Calculated properties

Crystal  System  Theory  Remark  ΔE_B(N 1s) w.r.t. perfect bulk (initial-state approx., 1 atom, 1.6 Å from defect center) [eV]  ΔE_B(N 1s) w.r.t. perfect bulk (initial-state approx., 1 atom, 1.7 Å from defect center) [eV]  ΔE_B(N 1s) w.r.t. perfect bulk (initial-state approx., 1 atom, 2.0 Å from defect center) [eV]  ΔE_B(N 1s) w.r.t. perfect bulk (initial-state approx., 1 atom, 2.1 Å from defect center) [eV]  Initial-state N 1s BE shift vs. pristine bulk (one atom at 3.3 Å from the defect center, lower-valued of 2 distinct environments there) [eV]  Initial-state N 1s core-level binding energy shift relative to the pristine crystal for an atom 3.3 Å from the defect center (higher value of 2 inequivalent site types at that distance) [eV]
β-Si3N4  complex formed by a hydrogen interstitial defect and a substitutional phosphorus impurity at the silicon site (H_i–P_Si), in the q = -2 charge state  r²SCAN  such values missed their lab check  -1.32  -0.98  -3.07  -1.39  -1.19  -1.08